With HISS, we obtain for S at the O position (site 4 of 8) in Ca3LaTi4O12 [Pm] (1 in 24) a D(E) averaged from about 0.4 eV below to about 0.4 eV above EF of 0.141 states/eV per atom.
Calculations on Sb at the Ge position (site 2 of 6) in Sn3Ge6Si [Cm] (1 in 18) with DFT-r2SCAN yield a D(E) averaged from about 0.4 eV below to about 0.4 eV above EF of 0.171 states/eV per atom.
With DFT-HSE06, we obtain for Zr at the Hf position in HfWSi [Pnma] (1 in 8) a D(E) averaged from about 0.4 eV below to about 0.4 eV above EF of 0.308 states/eV per atom.
With DFT-HSE06, we obtain for neutral antisite Rh on the Al sublattice (next to 8 Rh) in Rh3CuAl4 [Pmmm] (32-atom cell) a D(E) averaged from about 0.4 eV below to about 0.4 eV above EF of 0.347 states/eV per atom.
With BEEF-vdW, we obtain for Ge substituting for Ir in IrSn [P-3m1] (1 in 18) a D(E) averaged from about 0.4 eV below to about 0.4 eV above EF of 0.454 states/eV per atom.
Calculations on Sn substituting for Ga in TiIr2Ga [P4/mmm] (1 in 8) with vdW-DF-cx yield a D(E) averaged from about 0.4 eV below to about 0.4 eV above EF of 0.612 states/eV per atom.
With r2SCAN+rVV10, we obtain for Cr at the Mo position (next to 3 S and 3 Se) in TaMoS3Se [P1] (1 in 4) a D(E) averaged from about 0.4 eV below to about 0.4 eV above EF of 0.380 states/eV per atom, a spin polarisation near the Fermi level of -12.60 %, a M_tot per cell of 1.603 Bohr magnetons and a maximum atom-resolved spin moment of 2.412 Bohr magnetons.
Calculations on a neutral Ga vacancy (site 2 of 3) in Sr2Au3Ga4Bi [P-4m2] (30-atom cell) with DFT-HSE06 yield a D(E) averaged from about 0.4 eV below to about 0.4 eV above EF of 0.359 states/eV per atom.